Simulation summary

Formula & Case & Theory & Remark & ¹⁷O quadrupolar coupling constant C_Q [MHz] & Electric-field-gradient (EFG) asymmetry η \\
\hline
amorphous InGaZnO4 quenched at 3 K/ps & O atom (bonded to 2 In and 2 Zn; 3.72 Å from the defect) at interstitial H (charge -1; as H on metal; nearest metals Ga at 1.7 Å, Zn at 1.8 Å, Ga at 2.5 Å, In at 2.9 Å and In at 3.2 Å) & r2SCAN & such values missed their lab check; a learned potential made the glass; usually not the lowest form at this charge & -2.87 & 0.27 \\